HSE06 gives Sb on Ge's site next to a vacancy of Ge in diamond-cubic Ge (Fd-3m) (at the measured lattice, charge -2, spin 1/2, about Cs symmetry, nucleus: Ge with 4 Ge at 2.45 to 2.46 Å, 4.28 Å from the atom with the most spin, mean of 2 alike) (remark: probably depends on the cell's size; the isotropic part lacks core polarization) a ⁷³Ge Fermi contact hyperfine interaction of -3.49 MHz and a uniaxial part (A∥ − A<sub>iso</sub>)/2 of the Ge-73 hyperfine tensor of -1.16 MHz.
DD-PBE0 on HSE06 geometries gives the Ag<sub>Si</sub> defect in zinc blende SiGe (an ordered alloy, charge +1, spin 1, about Cs symmetry, nucleus: Ge with 3 Si at 2.38 to 2.39 Å and 1 Ag at 2.52 Å, with the most spin) (remark: the isotropic part lacks core polarization) a ⁷³Ge Fermi contact hyperfine interaction of -17.8 MHz and a uniaxial part (A∥ − A<sub>iso</sub>)/2 of the Ge-73 hyperfine tensor of -6.78 MHz.
PBEsol on HSE06 geometries gives the (As<sub>Ge</sub> + F<sub>O</sub>) complex in argutite (GeO<sub>2</sub>) (charge +1, spin 1/2, about Cs symmetry, nucleus: Ge with 6 O at 1.84 to 1.93 Å, 2.84 Å from the atom with the most spin) (remark: this charge is never the stable one; the isotropic part lacks core polarization) a ⁷³Ge Fermi contact hyperfine interaction of -22.8 MHz and a uniaxial part (A∥ − A<sub>iso</sub>)/2 of the Ge-73 hyperfine tensor of -0.14 MHz.